Simulation summary

Within ωB97X-D3(BJ), gaseous HfCl(OMe)3⁺ (doublet, cation of: chlorotrimethoxohafnium) is found to have a maximum bond angle θ(O-Hf-O) of 116 deg.